Calculated properties

Within r2SCAN, Ag6Au2Al (space group Immm) is found to have a volume of 17.0 Å³ per atom.